Computed values

crystal, symmetry, functional, remark, formation energy [eV per atom]
orthorhombic Na2SICl3Br2, Fmm2, MACE-MPA-0+D3(BJ) (machine-learned potential), doubtful: it relaxed to a cell whose proportions differ from the given one's by over 8%, -0.93